Simulation summary

r²SCAN+rVV10 predicts that HgCdBe3Se5 [P21] has a magnetic moment of 0.0 μB/atom.
r²SCAN predicts that CaY2S2F4 [I4/mmm] has a magnetic moment of 0.0 μB/atom.
r²SCAN predicts that Ca8Mn15BeP16 [P3m1] has a magnetic moment of 0.0 μB/atom.
r²SCAN+rVV10 gives Heusler Ru2HfSn a magnetic moment of 0.0 μB/atom.
r²SCAN+U gives Fe9O14 [P21/c] a magnetic moment of 0.0 μB/atom.
r²SCAN predicts that Fe5Ni3 [P4/mmm] has a magnetic moment of 2.0 μB/atom. Experimentally, Fe0.625Ni0.375 (alloy) has a saturation moment per atom of 1.914 μB (2 K, mean moment, mainly fcc).
r²SCAN gives Sr2IrBe intermetallic [R3m] a magnetic moment of 0.0 μB/atom.
r²SCAN+rVV10 predicts that ditantalum silicide [I4/mcm] has a magnetic moment of 0.0 μB/atom.
r²SCAN gives Nb22Se5S6 [C2/m] a magnetic moment of 0.0 μB/atom.
r²SCAN+U predicts that Co2As2O5 [C2] has a magnetic moment of 0.0 μB/atom.
r²SCAN+rVV10 gives AlPO4 [P-1] a magnetic moment of 0.0 μB/atom.
r²SCAN+rVV10 predicts that the potassium cobalt antimonide KCo2Sb2 [I4/mmm] has a magnetic moment of 0.0 μB/atom.
r²SCAN gives MgWO4·H2O [C2/c] a magnetic moment of 0.0 μB/atom.
HSEsol predicts that the cadmium gallium fluoride CdGaF5 [C2/c] has a magnetic moment of 0.0 μB/atom.
r²SCAN gives the zirconium indium nitride Zr3InN [Cmcm] a magnetic moment of 0.0 μB/atom.
r²SCAN+rVV10 gives the rubidium copper tungsten telluride RbCuWTe4 [I-4] a magnetic moment of 0.0 μB/atom.
r²SCAN gives Be4GeSi2BC3N [R3m] a magnetic moment of 0.0 μB/atom.
r²SCAN+U gives the iron indium vanadium oxide FeInV2O8 [Pnnm] (remark: the magnetic order is undecided) a magnetic moment of 0.4 μB/atom.
r²SCAN gives AlSi2B2O5N2(OH) [C2] a magnetic moment of 0.0 μB/atom.
r²SCAN predicts that the yttrium gold antimonide Y3Au3Sb4 [I-43d] has a magnetic moment of 0.0 μB/atom.
r²SCAN predicts that Hf5Pd3 intermetallic [P6_3/mcm] has a magnetic moment of 0.0 μB/atom.
PBEsol gives the magnesium beryllium fluoride MgBeF4 [Cmcm] a magnetic moment of 0.0 μB/atom.
r²SCAN gives the barium lutetium gold oxide Ba12Lu23AuO48 [P1] a magnetic moment of 0.0 μB/atom.
r²SCAN predicts that Ba6Mg19Al4 [F-43m] (remark: the magnetic order is undecided) has a magnetic moment of 0.0 μB/atom.